## Ga$_{4}$Se$_{3}$Te$_{3}$ (No. 10)
PBE+rVV10L results
DOS within ~0.2 eV of E$_{F}$: 0.357 states/eV per atom

## Hf2Br3Cl3 (Cm), -2% biaxial strain in the (001) plane
PBE+D3(BJ) results
DOS within ~0.2 eV of E$_{F}$: 0.645 states/eV per atom
energy relative to the unstrained structure: 6.082 meV atom⁻¹
avg. in-plane stress (+ = tension): -1.849 GPa